First-principles data

| compound | case | theory | remark | solute segregation energy with respect to the most stable solute site in bulk Ru (negative for attraction) [eV] |
|---|---|---|---|---|
| N atom in an interstitial site of the asymmetric 70° (10 -6 -4 1)/(8 -6 -2 -9) GB in hcp Ru | site ranked 3 of 130 by stability with a machine-learned interatomic potential (1 = most stable), 0.99 solute atoms/nm² | DFT-r2SCAN | not checked against measurements | -2.00 |